We ran rVV10 on TiReSeTe3 (P3m1, trigonal) and found that its average DOS within approximately ±0.2 eV of the Fermi level is 0.660 states/eV per atom and its electron spin polarization in an energy window around EF is 1.65 %.
We ran r2SCAN on BaSr2H3O3Br3 (R3, rhombohedral) and found that its one-third of the trace of the high-frequency dielectric tensor is 2.989, its static refractive index n(0) averaged over directions is 1.729 and its birefringence Δn (ne − no) is -0.038.
We ran PBEsol on Ta3MoSi2C2 (P3m1) (on the lattice of Ta3MoGa2C2) and found that its ρph(300 K) in the ab plane is 33.83 uOhm cm, its c-axis electron-phonon resistivity at room temperature is 80.19 uOhm cm, its λep is 0.789 and its conduction-electron mean free path at room temperature is 3.425 nm.
When Sn3SiS8 (P-4, tetragonal) is calculated with PET-OMAD-S (machine-learned potential), the compression modulus is 19 GPa.
When K2Li2SSe (P4mm, tetragonal) is calculated with PBEsol, the total (electronic + ionic) dielectric constant is 8.
We ran PBEsol on CrIr3 (P2/m) (remark: not the ground state; doubtful: it relaxed to a cell whose proportions differ from the given one's by over 8%) and found that its average DOS within approximately ±0.4 eV of the Fermi level is 1.018 states/eV per atom and its largest local magnetic moment (spin contribution) is 0.626 Bohr magnetons.
When ZrHf2NbN4 (P4/mmm, tetragonal) is calculated with SevenNet-0 (machine-learned potential), the average volume per atom is 12 A^3/atom.
When Hf3ZrS2 (P-3m1, trigonal) is calculated with r²SCAN+SOC (remark: doubtful: it includes the strain energy of another functional's geometry), the ΔEf is -1.2 eV atom⁻¹.
When NbW5 (P-1, triclinic) is calculated with PBEsol, the average volume per atom is 16 A^3/atom.
We ran PBEsol on Ba2Ga4Te3Se5 (Pm, monoclinic) (remark: doubtful) and found that its total (electronic + ionic) dielectric constant is 11.
We ran MS1 on Mg2B2C (C2/m, monoclinic) (remark: doubtful) and found that its ΔEf is 0.3 eV atom⁻¹.
When Mo3WO12 (Cm, monoclinic) (-2.4% equibiaxial strain in (001)) is calculated with PBEsol, the strain energy per atom is 10.56 meV per atom and the average of the two in-plane principal stresses (tension taken as positive) is -5.474 GPa.
We ran LDA on Zn2SeTe (P-4m2) (+1.5% uniaxial strain along [001]) and found that its strain energy per atom is 0.719 meV per atom and its axial stress under uniaxial loading (tensile positive) is 0.762 GPa.
When NaCuF6 (R-3m, rhombohedral) (pressurized to 1.5 GPa) is calculated with r2SCAN (remark: without LO-TO splitting), the highest phonon wavenumber at q = 0 (without LO–TO splitting) is 660 cm-1.
When In2AlGaB2P6 (P1) is calculated with PBEsol, the empirical Vickers hardness estimate is 8.404 GPa, the longitudinal sound velocity vl (polycrystalline) is 6.469 km s⁻¹, the polycrystalline transverse sound velocity is 3.717 km s⁻¹ and the Debye temperature (elastic) is 466.1 K.
We ran SCAN on MgScCu2 (P4/mmm, tetragonal) (remark: doubtful: it includes the strain energy of another functional's geometry) and found that its ΔEf is -0.3 eV atom⁻¹.